{"formula": "Co1 K2 S2", "sg": "Ibam", "case": "point defect Sr_K, 1 in every 12 substituted", "xc": "PET-OMat-S+D3(BJ) (machine-learned potential)", "remark": "not the ground state", "substitution energy [eV]": -1.38}
{"formula": "alpha-WP2", "case": "neutral point defect W_i, 36 atoms per supercell", "xc": "DFT-r2SCAN", "largest shift of a host atom [Å]": 0.367}
{"formula": "europium orthochromite (EuCrO3)", "case": "(100) slab, 8.1 Å thick film", "xc": "DFT-r2SCAN", "remark": "not the ground state", "work function [eV]": 4.72}
{"formula": "C6 Nb1 Ti5", "sg": "P-3m1", "case": "neutral point defect v_C (site 1 of 3), 48-atom supercell, elemental reference states", "xc": "DFT-r2SCAN", "formation energy [eV]": 1.27}
{"formula": "(001) Fe2 Ni6 Pd1 surface", "sg": "C2/m", "case": "7.1 Å thick film", "xc": "DFT-PBEsol", "net magnetic moment [μB per atom]": 1.13}
{"formula": "(100) Hg2 Mg1 Se5 Zn2 surface", "sg": "I-4m2", "case": "8.3 Å thick film", "xc": "DFT-r2SCAN", "ionization potential [eV]": 5.76}
{"formula": "RuCo2CuAl4", "sg": "I4/mmm", "xc": "DFT-PBEsol", "bulk modulus [GPa]": 184}
{"formula": "Ag1 Ba1 In1 S1 Se2", "sg": "Cmcm", "xc": "MACE-MPA-0 (machine-learned potential)", "elastic Debye temperature [K]": 182.8}
{"formula": "Cu1 Mg4 O5", "sg": "I4/mmm", "xc": "DFT-PBEsol", "computed band gap [eV]": 0.00}
{"formula": "S1 Sc2 Te1", "sg": "R3m", "case": "neutral point defect S_Te, 28-atom supercell, elemental reference states", "xc": "DFT-PBEsol", "formation energy [eV]": -0.86}
{"formula": "NbMo5", "sg": "C2/m", "xc": "DFT-r2SCAN", "density of states within about 0.2 eV of the Fermi level [states/eV per atom]": 0.498}
{"formula": "Mg4 O8 Si1 Sn1", "sg": "C2/m", "case": "neutral point defect Sn_Mg (4-fold site), 28-atom supercell, elemental reference states", "xc": "DFT-PBEsol", "formation energy [eV]": 4.19}
{"formula": "(100) Al2 Ga2 Mg1 surface", "sg": "I4/mmm", "case": "4.1 Å thick film", "xc": "PBEsol+D3(BJ)", "remark": "doubtful", "density of states within about 0.2 eV of the Fermi level [states/eV per atom]": 0.420}
{"formula": "Fe1 O5 Ti2", "sg": "Cmcm", "case": "point defect N_O (next to 1 Fe and 3 Ti), 1 in every 30 substituted", "xc": "r2SCAN+rVV10", "net spin moment of the cell [μB]": 25, "largest spin moment on one atom [μB]": 3.676}
{"formula": "FeSc2Si2", "sg": "Immm", "xc": "r2SCAN+rVV10", "computed band gap [eV]": 0.00}
{"formula": "Fe1 Mn1 Si1", "sg": "P-62m", "xc": "DFT-HSE06", "computed band gap [eV]": 0.00}
{"formula": "(010) Ge1 O4 Rh1 surface", "sg": "Cmmm", "case": "12.6 Å thick film", "xc": "WC", "density of states within about 0.2 eV of the Fermi level [states/eV per atom]": 0.499}
{"formula": "Sc3 Zr1", "sg": "Pmmn", "xc": "r2SCAN+rVV10", "density of states within about 0.4 eV of the Fermi level [states/eV per atom]": 1.458}
{"formula": "YAuAgAl", "sg": "F-43m", "case": "(110) surface, 4.8 Å film", "xc": "DFT-r2SCAN", "work function [eV]": 3.39}
{"formula": "NiS2", "sg": "Pnnm", "case": "(100) surface, 9.0 Å film", "xc": "PET-OMat-S (machine-learned potential)", "surface energy [J/m²]": 0.53}
{"formula": "(010) Al1 Pt4 Sc2 Si1 surface", "sg": "Amm2", "case": "5.3 Å thick film", "xc": "DFT-r2SCAN", "work function [eV]": 4.11}
{"formula": "(010) Ag1 F8 La2 surface", "sg": "C2/m", "case": "11.3 Å thick film", "xc": "WC", "work function [eV]": 6.12}
{"formula": "Al1 Fe3", "sg": "P4/mmm", "case": "point defect Mo_Fe (next to 4 Al and 10 Fe), 1 in every 24 substituted", "xc": "SevenNet-l3i5 (machine-learned potential)", "substitution energy [eV]": 0.61}
{"formula": "P1 Si1", "case": "point defect Al_Si in a sheet, 1 in every 32 substituted", "xc": "HSEsol", "computed widest gap near the Fermi level [eV]": 1.288, "net spin moment of the cell [μB]": 1, "largest spin moment on one atom [μB]": 0.081}